At the r2SCAN+rVV10//rev-vdW-DF2 level, CH<sub>3</sub>O(ad) on a Ru(0001) slab preloaded with 1.3 C5H4Et groups per nm² (simulation cell of 1.59 nm² in the surface plane) (remark: the same calculation in rev-vdW-DF2 missed its lab check on clean surfaces; the clean surface's cell may differ in width) shows a coverage-induced change in adsorption energy from the clean surface (positive if weaker) of 0.13 eV.